DFT results

## SiF2I2 adsorbed on Si-terminated HfSi(210) (axes b < c < a)
detailed balance with unit sticking on rev-vdW-DF2 results
remark: this method missed its lab check on binding energies; an adsorbate has partly split
log10 of the thermal desorption rate constant k_des in s⁻¹ at 200 °C: -4.7
log10 of the thermal desorption rate constant k_des in s⁻¹ at 300 °C: -1.1
log10 of the thermal desorption rate constant k_des in s⁻¹ at 400 °C: 1.5